DFT results

RbKS (space group F-43m) was studied in HLE17, where its conduction-band effective mass equals 0.43 m_0.

Ag2AuTlTiSe4 (space group P-42m) was studied in mBEEF, where its conduction-band effective mass equals 0.99 m_0.

Within DFT-PBEsol, Sc4Al3GaO12 (space group P-1) is found to have a conduction-band effective mass of 3.38 m_0.

Within DFT-r2SCAN, Cs3Au2Br (space group Immm) is found to have a conduction-band effective mass of 0.52 m_0.

Pb7S2SeTe4 (space group R3m) was studied in DFT (LDA) (remark: doubtful: the gap is so narrow that the bands may be inverted), where its conduction-band effective mass equals 0.11 m_0.

Within OFR2, Cd6S5Se (space group P3m1) is found to have a conduction-band effective mass of 0.12 m_0.

Cs2Li4BrCl5 (space group I-42m) was studied in DFT-r2SCAN, where its conduction-band effective mass equals 0.71 m_0.

Within DFT-r2SCAN, Ag2GeTe3 (space group Cmc21) (remark: doubtful: the gap is so narrow that the bands may be inverted) is found to have a conduction-band effective mass of 0.06 m_0.

HfTiSnS6 (space group R3) was studied in HSE06+D3(BJ), where its conduction-band effective mass equals 0.71 m_0.

Within AM05, Na3Ba2CaP2Bi (space group Amm2) is found to have a conduction-band effective mass of 0.17 m_0.

Within DFT (LDA), SiBiTe3 (space group P-31m) is found to have a conduction-band effective mass of 0.18 m_0.

Li4CuBr5 (space group R3m) was studied in DFT-PBEsol, where its conduction-band effective mass equals 0.33 m_0.

BaCdOS (space group P63mc) was studied in DFT-PBEsol, where its conduction-band effective mass equals 0.24 m_0.

Within PBEsol+D3(BJ), CsAuClF2 (space group C2/m) is found to have a conduction-band effective mass of 4.42 m_0.

Within DFT-PBEsol, SrAlGaSe4 (space group Ama2) is found to have a conduction-band effective mass of 0.40 m_0.

Within BEEF-vdW, Sn4SSe7 (space group P3m1) is found to have a conduction-band effective mass of 0.54 m_0.

Within vdW-DF-cx, K2CrOCl5 (space group Cm) (remark: doubtful) is found to have a conduction-band effective mass of 8.49 m_0.

CsAu2RhCl6 (space group R-3) was studied in DFT-PBEsol, where its conduction-band effective mass equals 1.34 m_0.

YSc5AlN7 (space group R3m) was studied in r2SCAN+D3(BJ), where its conduction-band effective mass equals 0.27 m_0.

Within DFT-r2SCAN, Ga3Al2AsSb4 (space group Imm2) (remark: doubtful) is found to have a conduction-band effective mass of 0.07 m_0.

Within r2SCAN+rVV10, Au2Ga2S3Se (space group C2) is found to have a conduction-band effective mass of 0.20 m_0.

Within DFT (LDA), Al2PAsO8 (space group Cmmm) is found to have a conduction-band effective mass of 0.38 m_0.

Within GFN1-xTB (tight binding), ordered Sn0.1Si0.9 (space group I-4) (remark: doubtful) is found to have a conduction-band effective mass of 0.41 m_0.

Within DFT-PBEsol, Sr2Sn4Te5S (space group C2/m) is found to have a conduction-band effective mass of 0.14 m_0.

CaGa2SiP3N (space group Cm) was studied in r2SCAN+D4, where its conduction-band effective mass equals 0.19 m_0.

Within DFT-r2SCAN, Ag2ZnGeTe4 (space group I-4) is found to have a conduction-band effective mass of 0.06 m_0.

NaHSe (space group P21/m) was studied in AM05, where its conduction-band effective mass equals 0.27 m_0.

Sn2Zn2SSe3 (space group R3m) was studied in HISS+SOC, where its conduction-band effective mass equals 0.74 m_0.

Cd4SeS2Te (space group Pm) was studied in DFT (LDA), where its conduction-band effective mass equals 0.07 m_0.

Ba2NiPdO6 (space group P-3m1) was studied in r2SCAN+rVV10, where its conduction-band effective mass equals 2.20 m_0.

Within DFT-PBEsol, NaLiBe2Sb2 (space group P-3m1) is found to have a conduction-band effective mass of 0.35 m_0.

Within DFT (LDA), Cd2Pb2ZnSe5 (space group R3m) is found to have a conduction-band effective mass of 0.50 m_0.